Relaxed structures from a DFT study of SiH2I2 adsorbed on bare GaN(10-10)

They can include metastable forms and reference structures, such as a clean host or a free molecule. Learned potentials proposed many of the starting structures, and made any amorphous part.

A slab (Ga48H2I2N48Si), relaxed in r2SCAN+rVV10 with the first 48 atoms held:
101
Lattice="10.8451 0 0 -4.9375 9.0948 0 0 0 30" pbc="T T F"
N 8.517 0.959 5
N 0.464 2.475 5
N 3.256 3.991 5
N 6.048 5.507 5
N -2.005 7.022 5
N 0.787 8.538 5
Ga 1.319 0.9 5.248
Ga 4.111 2.416 5.248
Ga 6.903 3.932 5.249
Ga -1.15 5.448 5.248
Ga 1.642 6.963 5.248
Ga 4.434 8.479 5.248
Ga 6.825 0.746 5.797
Ga -1.228 2.262 5.797
Ga 1.564 3.777 5.797
Ga 4.356 5.293 5.797
Ga -3.697 6.809 5.797
Ga -0.904 8.325 5.797
N 3.105 0.939 5.881
N 5.897 2.455 5.882
N -2.155 3.97 5.882
N 0.637 5.486 5.881
N 3.429 7.002 5.881
N -4.624 8.518 5.881
N 7.118 0.207 7.729
N -0.935 1.723 7.729
N 1.857 3.238 7.729
N 4.649 4.754 7.729
N -3.404 6.27 7.729
N -0.612 7.786 7.729
Ga -0.011 0.02 7.779
Ga 2.781 1.536 7.779
Ga 5.574 3.052 7.779
Ga -2.48 4.567 7.779
Ga 0.313 6.083 7.779
Ga 3.105 7.599 7.779
N 1.699 0.199 8.649
Ga 8.215 1.515 8.622
N 4.491 1.715 8.649
Ga 0.163 3.03 8.622
N 7.283 3.232 8.65
Ga 2.955 4.546 8.622
N -0.769 4.747 8.649
Ga 5.747 6.062 8.622
N 2.023 6.262 8.649
Ga -2.306 7.577 8.622
N 4.815 7.778 8.649
Ga 0.486 9.093 8.622
Ga 1.391 0.767 10.496
N 8.523 0.956 10.482
Ga 4.184 2.27 10.51
N 0.464 2.475 10.476
Ga 6.967 3.788 10.502
N 3.256 3.984 10.482
Ga -1.071 5.302 10.504
N 6.049 5.513 10.483
Ga 1.728 6.831 10.501
N -2.003 7.019 10.473
Ga 4.517 8.339 10.51
N 0.782 8.541 10.483
Ga 6.809 0.777 11.35
Ga 4.339 5.323 11.35
N 3.073 0.95 11.421
Ga -1.242 2.302 11.357
N 5.874 2.474 11.406
Ga 1.538 3.811 11.357
N 8.662 3.991 11.37
N 0.635 5.521 11.37
Ga -3.694 6.838 11.366
N 3.425 7.032 11.406
Ga -0.93 8.339 11.365
N -4.615 8.551 11.422
N -0.904 1.691 13.234
N 1.867 3.195 13.234
N -3.397 6.272 13.23
N -0.616 7.781 13.23
N 7.138 0.18 13.252
Ga 2.831 1.523 13.291
Ga 5.589 3.014 13.341
Ga 8.369 4.54 13.286
N 4.661 4.723 13.252
Ga 0.334 6.065 13.286
Ga 3.128 7.566 13.341
Ga 5.88 9.067 13.292
Ga 5.353 0.126 13.885
Ga 8.154 1.661 13.873
Ga 2.866 4.677 13.873
Ga 5.678 6.191 13.885
Ga 0.088 3.168 13.98
N -0.777 4.761 13.988
N 7.288 3.231 14.111
N 2.021 6.259 14.111
N 4.487 1.703 14.151
Ga -2.268 7.508 14.161
N 4.828 7.776 14.151
N 1.706 0.188 14.272
Si 1.573 0.437 15.988
H 2.844 0.755 16.647
I 0.371 2.659 16.622
I -1.84 6.721 16.584
H -4.324 8.642 16.65

A slab (Ga48H2I2N48Si), relaxed in r2SCAN+rVV10 with the first 48 atoms held:
101
Lattice="10.8451 0 0 -4.9375 9.0948 0 0 0 30" pbc="T T F"
N 8.517 0.959 5
N 0.464 2.475 5
N 3.256 3.991 5
N 6.048 5.507 5
N -2.005 7.022 5
N 0.787 8.538 5
Ga 1.319 0.9 5.248
Ga 4.111 2.416 5.248
Ga 6.903 3.932 5.249
Ga -1.15 5.448 5.248
Ga 1.642 6.963 5.248
Ga 4.434 8.479 5.248
Ga 6.825 0.746 5.797
Ga -1.228 2.262 5.797
Ga 1.564 3.777 5.797
Ga 4.356 5.293 5.797
Ga -3.697 6.809 5.797
Ga -0.904 8.325 5.797
N 3.105 0.939 5.881
N 5.897 2.455 5.882
N -2.155 3.97 5.882
N 0.637 5.486 5.881
N 3.429 7.002 5.881
N -4.624 8.518 5.881
N 7.118 0.207 7.729
N -0.935 1.723 7.729
N 1.857 3.238 7.729
N 4.649 4.754 7.729
N -3.404 6.27 7.729
N -0.612 7.786 7.729
Ga -0.011 0.02 7.779
Ga 2.781 1.536 7.779
Ga 5.574 3.052 7.779
Ga -2.48 4.567 7.779
Ga 0.313 6.083 7.779
Ga 3.105 7.599 7.779
N 1.699 0.199 8.649
Ga 8.215 1.515 8.622
N 4.491 1.715 8.649
Ga 0.163 3.03 8.622
N 7.283 3.232 8.65
Ga 2.955 4.546 8.622
N -0.769 4.747 8.649
Ga 5.747 6.062 8.622
N 2.023 6.262 8.649
Ga -2.306 7.577 8.622
N 4.815 7.778 8.649
Ga 0.486 9.093 8.622
Ga 1.391 0.767 10.496
N 8.523 0.956 10.482
Ga 4.184 2.27 10.51
N 0.464 2.475 10.476
Ga 6.967 3.788 10.502
N 3.256 3.984 10.482
Ga -1.071 5.302 10.504
N 6.049 5.513 10.483
Ga 1.728 6.831 10.501
N -2.003 7.019 10.473
Ga 4.517 8.339 10.51
N 0.782 8.541 10.483
Ga 6.81 0.777 11.35
N 3.073 0.95 11.422
Ga -1.242 2.302 11.357
N 5.874 2.474 11.406
Ga 1.538 3.811 11.357
N 8.662 3.991 11.37
Ga 4.339 5.323 11.35
N 0.635 5.521 11.37
Ga -3.694 6.838 11.366
N 3.425 7.032 11.406
Ga -0.93 8.339 11.365
N -4.616 8.551 11.422
N -0.904 1.691 13.234
N 1.867 3.195 13.235
N -3.397 6.271 13.23
N -0.617 7.781 13.23
N 7.138 0.18 13.252
Ga 2.831 1.523 13.292
Ga 5.589 3.014 13.341
Ga 8.369 4.54 13.287
N 4.66 4.723 13.253
Ga 0.334 6.065 13.286
Ga 3.128 7.566 13.341
Ga 5.88 9.067 13.292
Ga 5.353 0.126 13.885
Ga 8.154 1.661 13.873
Ga 2.865 4.677 13.874
Ga 5.678 6.19 13.886
Ga 0.088 3.169 13.979
N -0.777 4.761 13.989
N 7.288 3.231 14.112
N 2.02 6.259 14.111
N 4.487 1.702 14.151
Ga -2.269 7.508 14.161
N 4.828 7.776 14.151
N 1.705 0.187 14.273
Si 1.569 0.436 15.988
I 0.359 2.654 16.622
I -1.84 6.724 16.585
H -4.326 8.637 16.649
H 2.837 0.76 16.65

A slab (Ga48H2I2N48Si), relaxed in r2SCAN+rVV10 with the first 48 atoms held:
101
Lattice="10.8451 0 0 -4.9375 9.0948 0 0 0 30" pbc="T T F"
N 8.517 0.959 5
N 0.464 2.475 5
N 3.256 3.991 5
N 6.048 5.507 5
N -2.005 7.022 5
N 0.787 8.538 5
Ga 1.319 0.9 5.248
Ga 4.111 2.416 5.248
Ga 6.903 3.932 5.249
Ga -1.15 5.448 5.248
Ga 1.642 6.963 5.248
Ga 4.434 8.479 5.248
Ga 6.825 0.746 5.797
Ga -1.228 2.262 5.797
Ga 1.564 3.777 5.797
Ga 4.356 5.293 5.797
Ga -3.697 6.809 5.797
Ga -0.904 8.325 5.797
N 3.105 0.939 5.881
N 5.897 2.455 5.882
N -2.155 3.97 5.882
N 0.637 5.486 5.881
N 3.429 7.002 5.881
N -4.624 8.518 5.881
N 7.118 0.207 7.729
N -0.935 1.723 7.729
N 1.857 3.238 7.729
N 4.649 4.754 7.729
N -3.404 6.27 7.729
N -0.612 7.786 7.729
Ga -0.011 0.02 7.779
Ga 2.781 1.536 7.779
Ga 5.574 3.052 7.779
Ga -2.48 4.567 7.779
Ga 0.313 6.083 7.779
Ga 3.105 7.599 7.779
N 1.699 0.199 8.649
Ga 8.215 1.515 8.622
N 4.491 1.715 8.649
Ga 0.163 3.03 8.622
N 7.283 3.232 8.65
Ga 2.955 4.546 8.622
N -0.769 4.747 8.649
Ga 5.747 6.062 8.622
N 2.023 6.262 8.649
Ga -2.306 7.577 8.622
N 4.815 7.778 8.649
Ga 0.486 9.093 8.622
Ga 1.399 0.755 10.508
N 8.517 0.954 10.478
Ga 4.189 2.272 10.507
N 0.468 2.473 10.479
Ga 6.976 3.792 10.505
N 3.26 3.99 10.481
Ga -1.071 5.309 10.505
N 6.053 5.509 10.483
Ga 1.717 6.821 10.511
N -2.004 7.02 10.478
Ga 4.513 8.333 10.508
N 0.782 8.534 10.482
Ga 6.804 0.775 11.342
Ga -1.244 2.29 11.339
Ga 1.548 3.813 11.345
Ga 4.343 5.329 11.349
N 3.095 0.966 11.398
N 5.886 2.481 11.403
N 8.676 3.993 11.392
N 0.62 5.512 11.407
Ga -3.707 6.848 11.362
N 3.413 7.027 11.403
Ga -0.931 8.351 11.363
N 6.205 8.544 11.395
N 7.131 0.181 13.241
N 9.922 1.696 13.234
N 1.873 3.217 13.239
N 4.665 4.73 13.247
N -3.383 6.254 13.243
Ga 2.794 1.5 13.326
Ga 5.585 3.02 13.33
Ga -2.463 4.542 13.298
Ga 0.321 6.058 13.342
Ga 3.124 7.566 13.335
N -0.61 7.761 13.251
Ga -4.922 9.082 13.324
Ga 5.341 0.139 13.867
Ga 8.139 1.656 13.857
Ga 0.087 3.169 13.861
Ga 2.875 4.695 13.871
Ga 5.679 6.204 13.892
Ga -2.38 7.709 13.993
N 1.691 0.218 14.123
N 4.49 1.716 14.135
N 7.287 3.235 14.135
N -0.779 4.738 14.135
N 2.018 6.267 14.138
N 4.817 7.782 14.13
H 6.441 5.232 15.802
H 8.45 3.873 16.539
Si 7.51 4.964 16.8
I -2.031 7.082 16.831
I 6.393 4.643 18.934
